Computed values

MoSi2 (C11b structure) with Si replaced by Co at the (112)[1-10] STGB, 1.22 solute atoms per nm²
functional: r2SCAN meta-GGA
nearest-neighbour Co–Si spacing (minimum): 2.20 angstrom
nearest-neighbour Co–Mo spacing (minimum): 2.54 angstrom
q_Bader(Co solute): -0.45 e
extra boundary-normal displacement of the grains compared with the clean boundary (positive = expansion): -0.04 angstrom

Co replacing Si at the (011) twin boundary of C54-type TiSi2, 3.53 solute atoms per nm², with a the shortest axis and c the longest
functional: r2SCAN meta-GGA
nearest-neighbour Co–Si spacing (minimum): 2.32 angstrom
nearest-neighbour Co–Ti spacing (minimum): 2.52 angstrom
q_Bader(Co solute): -0.46 e
extra boundary-normal displacement of the grains compared with the clean boundary (positive = expansion): -0.03 angstrom